Compound  Symmetry  Functional  Result
HgMg$_4$STe$_4$  R3m  PET-MAD-S 1.6 (machine-learned potential)  atomic volume 31.7 Å^3/atom
SrCuYS3  Cmcm  HSE  crystal density 4.262 g/cc; average nearest-neighbor distance 2.519 angstrom; unit-cell parameter a 3.941 angstrom; cell parameter along the b axis 13.02 angstrom; lattice parameter c 10.21 angstrom; mean bond length between the Y site and its 6 nearest neighbours 2.740 angstrom